DFT results

## Si impurity at the (112̄3) symmetric tilt boundary with [11̄00] tilt axis in hexagonal close-packed Ru, substituting on the most open Ru site, one solute atom per 0.83 nm²
DFT-r2SCAN results
remark: this method missed its lab check
solute segregation energy, referenced to a substitutional site in bulk Ru (negative values favour segregation): -0.57 eV